| Compound | System | Functional | Remark | Initial-state La 3d binding-energy shift from the perfect crystal (one atom 6.2 Å from the defect's centre) [eV] |
|---|---|---|---|---|
| hexagonal lanthanum oxide | pair made of an yttrium-on-lanthanum substitution and hydrogen at an interstitial site (Y(La)–Hᵢ), q = -1 | r2SCAN | such values missed their lab check, which had only other elements | -0.20 |